PET-OMAD-S (machine-learned potential) run on HfAgInSn in No. 47 finished: E_form = -0.20 eV/atom
SevenNet-0 (machine-learned potential) run on Pb₃Sn₃Se₂Te₄ in No. 12, (010) biaxial strain, ε = +3% finished: energy relative to the unstrained structure = 11.44 meV/atom, direction-averaged in-plane stress σip (positive for tension) = 1.857 GPa
HSE06 hybrid DFT run on Cs₂AuCl in No. 63, (001) biaxial strain, ε = +2.4% finished: calculated min. direct gap = 0.900 eV, energy relative to the unstrained structure = 2.910 meV/atom, direction-averaged in-plane stress σip (positive for tension) = 0.435 GPa
r2SCAN meta-GGA run on Ba₂CuAg in No. 160 finished: ρ = 4.749 g/cm^3, ⟨dNN⟩ = 3.042 Å, a = 4.637 Å, c = 25.12 Å, average of the 3 shortest interatomic distances from the Ag site = 2.677 Å